Computed values

We ran DFT-LDA on a stack of 5 WS2 monolayers arranged as AbA CaC AcA CaC AbA (stacking sequence read from the bottom up, capital letters denote anions) (remark: not checked against measurements) and found that its perpendicular separation of neighbouring atomic planes across the gap between layers 1 and 2 from the bottom is 2.943 Å, its perpendicular separation of neighbouring atomic planes across the gap between layers 2 and 3 from the bottom is 2.949 Å, its perpendicular separation of neighbouring atomic planes across the gap between layers 3 and 4 from the bottom is 2.949 Å and its perpendicular separation of neighbouring atomic planes across the gap between layers 4 and 5 from the bottom is 2.943 Å. We ran DFT-LDA on CaTiO3 (perovskite, 8 f.u. cell, 6 Y in place of Ca, 6 Al in place of Ti) (one quasirandom cell at its zero-stress lattice parameters, Pm space group, pseudocubic axes ordered a ≤ b ≤ c) (remark: not checked against measurements; the perovskite cell's tilts and polarity may come from its cation order) and found that its mean interoctahedral B–X–B bond angle is 151.9 degrees and its largest cell-angle deviation Δθ_max from 90° is 1.6 degrees. When interstitial F in MoSi2 [I4/mmm] is calculated with RPBE + defect scattering theory (remark: not checked against measurements; only the initial slope, as a whole at.% may add far less; may not be converged with the cell's size), the direction-averaged residual resistivity per atomic percent in the dilute limit is 27.5 μΩ cm per at.%. When the reaction HCOOH* → HCO* + OH* on Ru(0001) precovered with 1.9 (EtCp) per nm² (surface cell area 1.59 nm²) is calculated with rev-vdW-DF2 (remark: not checked against measurements; an adsorbed state may be short-lived), the ΔE_rxn (species adsorbed separately) is -0.37 eV. When the reaction Zn-O-H* + Hf(NMe2)4 → Zn-O-Hf(NMe2)3* + HNMe2 (next cycle's ligand exchange; following O-H* + ZnMe2 → O-ZnMe* + CH4 and then O-ZnMe* + H2O → O-Zn(OH)* + CH4; the grafted Zn is bonded to one O and one OH of the surface) on hydroxylated (101) surface of α-cristobalite SiO2, 4.9 OH nm⁻², all single silanols (1.63 nm² surface cell) is calculated with transition-state theory on r2SCAN+rVV10 (remark: this method missed its lab check on barriers; a barrierless path may exist; a lower path may exist; the products lie above the transition state), the log10 of the surface reaction rate constant in s⁻¹, starting from the adsorbed state, at 100 °C is 8.2, the log10 of the surface reaction rate constant in s⁻¹, starting from the adsorbed state, at 200 °C is 9.2, the log10 of the surface reaction rate constant in s⁻¹, starting from the adsorbed state, at 300 °C is 9.9 and the log10 of the surface reaction rate constant in s⁻¹, starting from the adsorbed state, at 400 °C is 10.4. When atomic Al adsorbed on Al-terminated RuAl(100) is calculated with optB88-vdW//rev-vdW-DF2 (remark: the same calculation in rev-vdW-DF2 missed its lab check), the formation energy with respect to Al(s) is 0.68 eV. We ran r2SCAN+rVV10 on the reaction O-H* + Ta(NtBu)(NEt2)3 → O-Ta(NtBu)(NEt2)2* + HNEt2 (first ligand exchange) on OH-terminated amorphous InGaZnO4 (6.9 OH/nm²) (1.16 nm² surface cell) (remark: this method missed its lab check on barriers; crowded by its periodic images; one patch of a glass that a learned potential made) and found that its ΔE‡ (from the adsorbed state) is 0.17 eV, its ETS − E(separated reactants) is -1.43 eV and its reverse barrier from the adsorbed products is 0.18 eV. When solid Co(SiF3)(CO)4 (molecular crystal, space group Cmce, 4 formula units per primitive cell) is calculated with rev-vdW-DF2, the density ρ is 2.067 g/cm3, the shortest unit-cell edge is 8.075 Å, the middle lattice constant is 11.178 Å and the maximum lattice parameter, max(a, b, c) is 18.231 Å. We ran r²SCAN on a Ga atom (bonded to 4 O; 3.73 Å from the defect) at interstitial H (charge +1; as a hydroxyl; nearest metals In at 2.4 Å, In at 2.8 Å, Zn at 2.8 Å, In at 2.8 Å and In at 2.9 Å) in amorphous mixed oxide of indium, gallium and zinc in the atomic proportions 3:1:1 (remark: not checked against measurements; a learned potential made the glass; without the cell's charged background, about 0.2 eV higher per unit of positive charge; with the core hole its sign may differ) and found that its ΔEB(Ga 1s, initial state) with respect to the pristine-film Ga average is 0.29 eV and its ΔEB(Ga 1s, initial state) with respect to the same site in the defect-free cell is -0.03 eV. We ran PBEsol on r2SCAN geometries on the recoil ejection of SiF from the surface of chlorine-terminated silicon (111) surface (one Cl per topmost atom) after replacing 7.8 chlorine atoms per square nanometer with fluorine (whole SiF group kicked along the outward surface normal, 3 Si–Si bonds to the surface, group's Si atom 1.61 Å below the topmost atom, 1.15 nm² cell, 0 K) (remark: the same calculation in r2SCAN missed its lab check on differences between elements' cohesive energies) and found that its neutral SiF removal energy at frozen geometry is 5.89 eV. We ran r²SCAN on the W_In-H complex near the amorphous Al2O3/bixbyite In2O3(001) interface (6.6 Å away from interface 1, within the bixbyite In2O3) (remark: one site in one model; one charge is only metastable; the passivant doesn't stay bonded at the defect; an unsure charge correction; the same calculation in HSE06 missed its lab check) and found that its EV-referenced ε(+4/+3) of bixbyite In2O3 is 1.84 eV. When TiN [Fm-3m, cubic] (under equibiaxial tensile strain in the (100) plane, relaxed along the normal) is calculated with r²SCAN (remark: past the first instability in r2SCAN), the ε⊥ at biaxial strain ε∥ = 6% is -2.4 %, the ε⊥ at biaxial strain ε∥ = 8% is -3.1 %, the ε⊥ at biaxial strain ε∥ = 10% is -3.7 %, the ε⊥ at biaxial strain ε∥ = 12% is -4.3 %, the ε⊥ at biaxial strain ε∥ = 14% is -4.8 % and the ε⊥ at biaxial strain ε∥ = 16% is -5.3 %.